Q: What does HSE give for the (11-20) surface of Hf4C2AsS (space group P-6m2) (6.7 Å film)?
A: The calculated band-gap energy is 0.00 eV.

Task: estimate the GGA-PBEsol result for the neutral Au vacancy (14-fold site) in Au10BiZn2 (space group P-1) (26-atom host supercell).
Answer: average outward relaxation of the first-neighbor shell around the defect -0.073 Å and maximum change in position of a host atom 0.589 Å

Task: estimate the vdW-DF2 result for CoFe6Ni2Pd3 (space group P4mm).
Answer: average DOS within approximately ±0.4 eV of the Fermi level 0.955 states/eV per atom, near-EF spin polarization -61.21 % and largest local spin magnetic moment μ_spin 2.822 Bohr magnetons

Q: What does GGA-PBEsol give for a (110) film of TaNbVW (about 11 Å thick, with Hf for the outermost Nb)?
A: The average DOS within approximately ±0.2 eV of the Fermi level is 1.296 states/eV per atom.

Task: estimate the r²SCAN result for a (001)-oriented slab of Rh (≈9-Å-thick layer).
Answer: average DOS within approximately ±0.2 eV of the Fermi level 1.443 states/eV per atom

Q: What does HSE give for Co2S2Sc7(010) (space group Imm2) (6.8 Å thick film)?
A: The calculated band-gap energy is 0.00 eV.

Q: What does r2SCAN+D3(BJ) give for a Sn-for-In substitution (site 1 of 5) in Al2In5Sb7 (space group Cm) (1 out of 15) (remark: doubtful)?
A: The substitution energy E_sub is 1.03 eV.

Q: What does HSE give for neutral interstitial Na in ordered Rb1.5Na0.5BeF4 (space group P-3m1) (28 atoms per supercell, pure elements as reference) (remark: doubtful: it includes the strain energy of another functional's geometry)?
A: The E_form is 3.08 eV.

Q: What does r2SCAN+SOC give for a Nb-for-Al substitution in tau-AlMn (space group P4/mmm) (doped with 25% niobium)?
A: The average DOS within approximately ±0.4 eV of the Fermi level is 0.515 states/eV per atom, the total spin moment per cell is 12.01 Bohr magnetons, the largest local spin magnetic moment μ_spin is 3.386 Bohr magnetons and the largest absolute orbital contribution to an atom's magnetic moment is 0.009 Bohr magnetons.

Task: estimate the r²SCAN result for ordered PtSe0.75S0.25 (space group Pm-3m) (remark: doubtful: the cell and its end members may not have kept one structure).
Answer: PtS–PtSe mixing energy (Fm-3m endmembers as reference) 23.11 meV per atom

Task: estimate the rSCAN result for a Sn-for-S substitution in zinc-blende BeS (1 out of 16).
Answer: total spin moment per cell 2 Bohr magnetons and largest local spin magnetic moment μ_spin 0.603 Bohr magnetons

Q: What does HSE give for Br3ClI2Rb2Te (space group Cm)?
A: The ΔEf is -1.10 eV per atom.

Q: What does r2SCAN-L give for BeCdSe2(110) (space group Pmc21) (13.5 Å thick film)?
A: The electron affinity χ is 3.63 eV.

Q: What does GGA-PBEsol give for Hf5PdSbTi (space group Pmm2)?
A: The longitudinal wave velocity of the polycrystalline aggregate is 4.058 km/s, the transverse sound velocity vt of the polycrystalline aggregate is 2.153 km/s and the elastic Debye temperature θD is 266.4 K.

Q: What does HISS give for a 2D sheet of Se2SnZn (space group P63mc) (3-layer stack)?
A: The calculated band-gap energy is 0.25 eV.

Q: What does GGA-PBEsol give for a neutral H interstitial defect in Ba4Ni (space group Fdd2) (Ni-rich environment, 30 atoms per supercell)?
A: The E_form is -0.65 eV.

Task: estimate the PBEsol+DMFT result for V2FePt5 (space group Cmmm).
Answer: calculated band-gap energy 0.00 eV

Q: What does vdW-DF3-opt2 give for Al3Ni4Pd (space group P4/mmm)?
A: The average DOS within approximately ±0.4 eV of the Fermi level is 0.419 states/eV per atom.

Task: estimate the GGA-PBEsol result for a Te-for-Br substitution in BrCl2Rb (space group P63/mmc) (1 out of 8).
Answer: total spin moment per cell 1.002 Bohr magnetons and largest local spin magnetic moment μ_spin 0.432 Bohr magnetons

Task: estimate the GGA-PBEsol result for GaPt4Sn(101) (space group P4/mmm) (13.7 Å thick film).
Answer: workfunction 4.55 eV

Task: estimate the MS1 result for a 2D sheet of ordered W0.5Mo0.5SSe (space group P2/m) (1-layer) (remark: doubtful: it includes the strain energy of another functional's geometry).
Answer: ΔEf -0.67 eV per atom

Q: What does r2SCAN+rVV10 give for MoNiRu(010) (space group P21/m) (4.2 Å thick film) (remark: doubtful: it includes the strain energy of another functional's geometry)?
A: The surface energy γ is 2.85 J/m².

Task: estimate the mBEEF result for Sc substituting for Zr in Zr2Pd9Al (space group P4/mmm) (1 in 4) (remark: doubtful: it includes the strain energy of another functional's geometry).
Answer: substitution energy E_sub 0.03 eV

Q: What does r2SCAN+SOC give for the (0001) surface of LaY4 (space group R-3m) (14.4 Å film)?
A: The workfunction is 3.27 eV.

Task: estimate the r2SCAN+D3(BJ) result for a Li-for-Hg substitution in ordered Cd0.5Hg0.25Zn0.25Te (space group R3m) (1 out of 4).
Answer: calculated width of the largest electronic gap close to EF 1.017 eV and calculated electronic gap between occupied and empty levels 0.000 eV

Q: What does LDA give for Ge4IrRh(110) (space group I41/amd) (6.2 Å thick film)?
A: The workfunction is 4.68 eV.

Task: estimate the GGA-PBEsol result for S substituting for P in CoPSe (space group P21/c) (1 in 8).
Answer: substitution energy E_sub 0.48 eV

Q: What does PET-MAD-S 1.6 (machine-learned potential) give for MoRhTi3 (space group Cmcm)?
A: The ΔEf is -0.50 eV per atom.

Q: What does GGA-PBEsol give for Al2C2Hf3Nb (space group P3m1)?
A: The mean atomic volume is 15.7 Å³/atom.

Q: What does SevenNet-l3i5+D3(BJ) (machine-learned potential) give for a 2D sheet of Pt4S5Se5Zr (space group Cm) (1-layer)?
A: The ΔEf is -0.50 eV per atom.

Task: estimate the r²SCAN result for Ag4HfMg5(110) (space group P4/mmm) (4.5 Å thick film).
Answer: mean nearest-neighbor separation 2.812 Å, z_max − z_min of the slab's atomic positions 2.929 Å and shortest nearest-neighbor distance 2.789 Å

Q: What does rVV10 give for P substituting for Te (site 3 of 4) in WMo2VTe8 (space group Pmm2) (1 in 16)?
A: The unit cell dimension a is 3.589 Å, the b-axis lattice constant is 13.98 Å, the lattice parameter c is 6.233 Å, the average of the 3 shortest interatomic distances from the doping site is 2.389 Å and the relative variation of the volume per atom is -1.755 %.